DFT results

* bare Ru(0001), reaction MeSO3H → O3SMe* + H* (by O-H scission; MeSO3H = methanesulfonic acid), 1.01 nm² cell: RPBE//r2SCAN+rVV10 (remark: r2SCAN+rVV10 missed its lab check on barriers; a lower, reacted state exists) reaction barrier from the adsorbed state 0.16 eV
* a-Al₂O₃ (7.2 OH/nm²), reaction MoCl5 → MoCl4* + Cl* at a full inhibitor layer of benzoic acid (bound by PhCOOH + OH* → C7H5O2* + H2O; 4.5 per nm²), surface cell area 1.11 nm²: rev-vdW-DF2//r2SCAN+rVV10 (remark: not checked against measurements; from a constrained structure, not a true saddle; one patch of a glass that a learned potential made; the slab has a lower form) ETS relative to the separated reactants 4.49 eV, reaction barrier from the adsorbed state 4.97 eV, change in transition-state energy on inhibition, inhibited minus uninhibited, most favourable site on each surface 5.90 eV
* a-SiO₂ (4.1 OH/nm²), reaction O-[C3H9Si]* + Cu(dmap)2 → O-Cu(dmap)* + [C3H9Si]dmap (Cu(dmap)2 = bis(1-dimethylamino-2-propoxo)copper) at a full inhibitor layer of (dimethylamino)trimethylsilane (bound by SiMe3(NMe2) + H* → SiC3H9* + C2H7N; 2.8 per nm²), less one molecule per cell,, supercell area 1.45 nm², p_gas = 10 Pa: transition-state theory on rev-vdW-DF2//r2SCAN+rVV10 (remark: not checked against measurements; an unconfirmed saddle; one patch of a glass that a learned potential made; the slab has a lower form; with estimated vibrations) base-10 logarithm of the unimolecular rate constant from the adsorbed state in s⁻¹ at 250 °C -9.8
* bare Mo(110) slab, reaction MoO2Cl2 → MoO2Cl* + Cl* at a full inhibitor layer of hexanethiol (bound by HexSH → C6H13S* + ½ H2; 5.9 per nm²), less one molecule per cell,, supercell area 1.54 nm², p_gas = 10 Pa: transition-state theory on rev-vdW-DF2//r2SCAN+rVV10 (remark: not checked against measurements; from a constrained structure, not a true saddle; the adsorbed precursor is ionized, so this holds only at about one per cell; the inhibitors move aside, over an unknown barrier; the rate leaves out the wait in a deeper state, so may be far too fast; the reference layer relaxed to a lower form; the top may be a constrained point on the way into the layer; with estimated vibrations) log10 of the net turnover frequency in s⁻¹ at 250 °C, neglecting competing reactions -1.9, log10 of the net turnover frequency in s⁻¹ at 400 °C, neglecting competing reactions -1.6, log10 of the net turnover frequency in s⁻¹ at 550 °C, neglecting competing reactions -1.4